At the DFT-r2SCAN level, RuOsAl2 (Fm-3m) shows a density of 10.72 g/cm³, an energy above competing phases of 21 meV/atom, a cohesive energy of 5.98 eV/atom and a states at Fermi level of 0.69 per eV per atom.

At the r2SCAN+rVV10 level, SrTa2Cl12 (I-42d) shows a density of 3.08 g/cm³, an energy above competing phases of 40 meV/atom and a cohesive energy of 4.16 eV/atom.

At the rev-vdW-DF2 level, NaZnP (P63/mmc) shows a density of 3.30 g/cm³ and an energy above competing phases of -93 meV/atom.

At the DFT-r2SCAN level, Na2Pt2B (Pbam) shows a density of 9.33 g/cm³, an energy above competing phases of -85 meV/atom, a cohesive energy of 4.37 eV/atom and a states at Fermi level of 0.15 per eV per atom.

In the lab, OsP2 (Pnnm) shows a density of 9.531 g/cm³ (300 K). At the DFT-r2SCAN level, marcasite-type OsP2 (Pnnm) shows a density of 9.44 g/cm³, an energy above competing phases of -129 meV/atom and a cohesive energy of 5.57 eV/atom.

According to vdW-DF-cx, K$_{2}$InBr$_{3}$ (I4/mmm) has a density of 3.38 g/cm³ and an energy above competing phases of 17 meV/atom.

At the rev-vdW-DF2 level, TlSbS4 (P4/nbm) shows a density of 5.32 g/cm³ and an energy above competing phases of 51 meV/atom.

According to r2SCAN+rVV10, BiCdO$_{2}$I (Cmcm) has a density of 7.74 g/cm³, an energy above competing phases of 29 meV/atom and a cohesive energy of 3.37 eV/atom.

According to DFT-r2SCAN, NaNiAl$_{2}$ (Cmcm) (spin-restricted) has a density of 2.96 g/cm³, a cohesive energy of 3.41 eV/atom and a states at Fermi level of 0.296 per eV per atom.

According to DFT-PBEsol, Y$_{3}$CdO (Pm-3m) has a density of 6.22 g/cm³ and a states at Fermi level of 0.42 per eV per atom.

At the DFT-r2SCAN level, SrNiSn$_{2}$ (Cmcm) shows a density of 6.54 g/cm³, an energy above competing phases of -13 meV/atom, a cohesive energy of 3.76 eV/atom and a states at Fermi level of 0.48 per eV per atom.

At the DFT-r2SCAN level, Na4GeO4 (P-1) shows a density of 3.14 g/cm³, an energy above competing phases of -123 meV/atom and a cohesive energy of 4.05 eV/atom.

According to r2SCAN+rVV10, CaMgSi (Pnma) has a density of 2.26 g/cm³ and a cohesive energy of 3.46 eV/atom.

According to DFT-r2SCAN, LiHCl$_{2}$ (Pmn2$_{1}$) has a density of 1.94 g/cm³, an energy above competing phases of 17 meV/atom and a cohesive energy of 2.94 eV/atom.

According to DFT-r2SCAN, CoCuBe$_{2}$ (P4/mmm) has a density of 6.54 g/cm³, an energy above competing phases of 22 meV/atom, a cohesive energy of 4.24 eV/atom and a states at Fermi level of 0.36 per eV per atom.

In experiments on WOBr2 (phase not stated), the density is 6.13 g/cm³. At the optB86b-vdW level, WOBr$_{2}$ (C2/m) shows a density of 6.90 g/cm³, an energy above competing phases of -4 meV/atom and a states at Fermi level of 0.31 per eV per atom.